crystal; case; method; remark; result
a-InGaZnO (In:Ga:Zn = 3:2:1); "O atom (bonded to 3 In and 1 Ga; 3.08 Å from the defect) at interstitial H (charge -1; as a hydroxyl; nearest metals Ga at 2.3 Å, In at 2.3 Å, In at 2.6 Å, In at 2.9 Å and Ga at 2.9 Å)"; HSE06 on r2SCAN geometries; "such values missed their lab check; a learned potential made the glass; it may ionize in a larger cell; metals trap two of the electrons, and in HSE06 such forms are almost never as stable as charge +1"; quadrupole coupling C_Q of ¹⁷O 2.84 MHz
amorphous In-Ga oxide (In:Ga = 1:2); O atom (bonded to 3 In and 1 Ga at 1.93 to 2.37 Å), defect-free, quenched sample 4; LAK on r2SCAN geometries; "such values missed their lab check; a learned potential made the glass"; quadrupole coupling C_Q of ¹⁷O 2.48 MHz
a-InGaZnO (In:Ga:Zn = 1:4:1); "O atom (of a hydroxyl; neighbours Ga at 1.89 Å (which has 4 O), In at 2.35 Å (6 O), Zn at 2.38 Å (5 O); H at 0.970 Å; 0.97 Å from the defect) at interstitial H (charge +1; as a hydroxyl; nearest metals Ga at 2.4 Å, In at 2.7 Å, Ga at 3.0 Å, Zn at 3.1 Å and Ga at 3.4 Å)"; HSE06 on r2SCAN geometries; "such values missed their lab check; a learned potential made the glass; the sign means little, as η is near 1"; "quadrupole coupling C_Q of ¹⁷O -6.34 MHz; field-gradient asymmetry η 0.94"
amorphous Ga-Zn oxide (Ga:Zn = 1:1); "O atom (bonded to 2 Ga and 2 Zn; to 2 Ga and 1 Zn without the defect; 2.53 Å from the defect) at an O vacancy (charge 0; the missing O was bonded to 2 Ga and 1 Zn; nearest metals Ga at 1.2 Å, Ga at 1.6 Å, Zn at 2.1 Å, Zn at 2.8 Å and Ga at 3.2 Å)"; HSE06 on r2SCAN geometries; "such values missed their lab check; a learned potential made the glass"; quadrupole coupling C_Q of ¹⁷O 3.11 MHz
a-GaZnO (Ga:Zn = 5:1); "O atom (bonded to 2 Ga and 1 Zn; 3.80 Å from the defect) at interstitial H (charge +1; as a hydroxyl; nearest metals Ga at 2.4 Å, Zn at 2.5 Å, Ga at 3.0 Å, Ga at 3.1 Å and Ga at 3.2 Å)"; LAK on r2SCAN geometries; "such values missed their lab check; a learned potential made the glass"; quadrupole coupling C_Q of ¹⁷O 5.29 MHz
amorphous In-Ga oxide (In:Ga = 2:1); "O atom (bonded to 4 In; 2.24 Å from the defect) at interstitial H (charge +1; as a hydroxyl; nearest metals In at 2.5 Å, In at 2.5 Å, In at 2.6 Å, In at 2.9 Å and Ga at 3.0 Å)"; LAK on r2SCAN geometries; "such values missed their lab check; a learned potential made the glass"; quadrupole coupling C_Q of ¹⁷O -2.62 MHz
amorphous Ga-Zn oxide (Ga:Zn = 2:1); "O atom (of a hydroxyl; neighbours Ga at 1.88 Å (which has 5 O), Zn at 2.01 Å (3 O); H at 0.969 Å; 0.97 Å from the defect) at interstitial H (charge -1; as a hydroxyl; nearest metals Ga at 2.4 Å, Zn at 2.5 Å, Zn at 3.1 Å, Ga at 3.1 Å and Zn at 3.2 Å)"; DFT (r2SCAN); "such values missed their lab check; a learned potential made the glass; it may ionize in a larger cell; metals trap two of the electrons"; "quadrupole coupling C_Q of ¹⁷O -6.96 MHz; field-gradient asymmetry η 0.78"
a-InGaO (In:Ga = 1:5); "O atom (bonded to 3 Ga; 3.90 Å from the defect) at interstitial H (charge -1; as a hydroxyl; nearest metals Ga at 2.2 Å, Ga at 2.3 Å, In at 2.7 Å, Ga at 3.3 Å and Ga at 3.6 Å)"; HSE06 on r2SCAN geometries; "such values missed their lab check; a learned potential made the glass; the structure isn't a minimum in HSE06; it may ionize in a larger cell; metals trap two of the electrons, and in HSE06 such forms are almost never as stable as charge +1"; quadrupole coupling C_Q of ¹⁷O 6.40 MHz
amorphous In-Zn oxide (In:Zn = 1:2); "O atom (bonded to 2 In and 1 Zn; 3.60 Å from the defect) at interstitial H (charge -1; as a hydroxyl; nearest metals Zn at 2.5 Å, In at 2.8 Å, Zn at 2.9 Å, Zn at 3.1 Å and In at 3.1 Å)"; DFT (r2SCAN); "such values missed their lab check; a learned potential made the glass; it may ionize in a larger cell; metals trap two of the electrons, and in HSE06 such forms are almost never as stable as charge +1"; "quadrupole coupling C_Q of ¹⁷O 4.82 MHz; field-gradient asymmetry η 0.14"
a-InGaZnO (In:Ga:Zn = 2:3:1); "O atom (bonded to 2 In and 1 Ga; 2.55 Å from the defect) at an O vacancy holding one H (charge +1; as H on metal; the missing O was bonded to 1 In, 2 Ga and 1 Zn; nearest metals Ga at 2.0 Å, Zn at 2.1 Å, In at 2.3 Å, Ga at 2.4 Å and Ga at 3.4 Å)"; DFT (r2SCAN); "such values missed their lab check; a learned potential made the glass; includes a lasting rearrangement of the glass"; "quadrupole coupling C_Q of ¹⁷O 4.61 MHz; field-gradient asymmetry η 0.43"
a-InGaZnO (In:Ga:Zn = 1:3:2); "O atom (bonded to 3 Ga; 2.87 Å from the defect) at interstitial H (charge +1; as a hydroxyl; nearest metals Ga at 2.4 Å, In at 2.6 Å, Ga at 2.7 Å, Zn at 2.9 Å and Ga at 3.2 Å)"; DFT (r2SCAN); "such values missed their lab check; a learned potential made the glass"; "quadrupole coupling C_Q of ¹⁷O 5.59 MHz; field-gradient asymmetry η 0.33"